Computed values

K2CaY2Te5 (R3m) by r²SCAN+rVV10 => shear modulus 20 GPa, Young's modulus 49 GPa
triclinic Cu2SnTaTe5 (P-1) by r²SCAN+rVV10 => formation energy -0.24 eV/atom
triclinic Cu3O6V (P-1) by r2SCAN => lead of parallel spins over the best other order -33 meV per magnetic atom
monoclinic Bi4F3IOTe3 (Cm) by HSE06 => calculated least direct gap 1.07 eV, calculated band gap with spin-orbit coupling 0.96 eV